Simulation summary

1. Sr2HfSnO6 (space group I4/m): DFT (r2SCAN) (remark: doubtful: the cell and its end members may not have kept one structure) mixing energy relative to SrSnO<sub>3</sub> and SrHfO<sub>3</sub> in the I4/mcm structure -14.07 meV atom⁻¹